First-principles data

Compound  Symmetry  System  Method  Remark  Ideal tensile strength σ$_{ideal}$ at the first Cauchy stress maximum [GPa]  Engineering strain at the peak of the tensile stress–strain curve [%]
Si  Fd-3m  under a constant hydrostatic pressure of 8 GPa, in tension along [100], other stresses relaxed, stress and strain counted from the hydrostatic state  DFT (PBEsol)  not checked against measurements; in r2SCAN an instability sets in before the peak  27.0  21
AlN  P63mc  ordered alloy with Sb on 1 of 8 N sites, wurtzite structure, neutral Al8N7Sb cell of symmetry P3m1, in tension along [0001], other stresses relaxed  DFT (r2SCAN)  not checked against measurements; earlier instabilities weren't tested; the crystal gives way abruptly  22.2  10